YCoSi (space group P4/nmm, tetragonal) by r²SCAN + spin-orbit coupling → orbital moments (spins along [1 −1 0], Co) 0.043 μB
NbFeB3 (space group Cmcm, orthorhombic) by r²SCAN + spin-orbit coupling → orbital moments (spins along [1 0.16 0], Nb) -0.001 μB, orbital moments (spins along [1 0.16 0], Fe) 0.039 μB, orbital moments (spins along c, Nb) 0.003 μB
ScVFe2 (space group P4/mmm, tetragonal) by r²SCAN + spin-orbit coupling → orbital moments (spins along c, Sc) -0.006 μB, orbital moments (spins along c, Fe) 0.055 μB, orbital moments (spins along a, Sc) -0.009 μB, orbital moments (spins along a, Fe) 0.055 μB
Cr2Ru5Ir (space group Amm2, orthorhombic) by r²SCAN + spin-orbit coupling → orbital moments (spins along c, Ir) 0.044 μB, orbital moments (spins along b, Ir) 0.056 μB
YCrFeSi2 (space group I-4m2, tetragonal) by r²SCAN + spin-orbit coupling → orbital moments (spins along c, Cr) -0.001 μB, orbital moments (spins along c, Fe) 0.053 μB, orbital moments (spins along a, Cr) -0.003 μB, orbital moments (spins along a, Fe) 0.053 μB
V3Fe2Pt3 (space group Immm) by r²SCAN + spin-orbit coupling → orbital moments (spins along c, Fe) 0.059 μB, orbital moments (spins along b, Fe) 0.048 μB
TaMn2Ga5 (space group I4/mmm, tetragonal) by r²SCAN + spin-orbit coupling → orbital moments (spins along c, Mn) 0.025 μB, orbital moments (spins along a, Ta) -0.008 μB, orbital moments (spins along a, Mn) 0.021 μB
YFe2GaC (space group Cmcm) by r²SCAN + spin-orbit coupling → orbital moments (spins along b, Fe) 0.067 μB, orbital moments (spins along b, Ga) -0.003 μB, orbital moments (spins along a, Fe) 0.039 μB, orbital moments (spins along a, Ga) -0.001 μB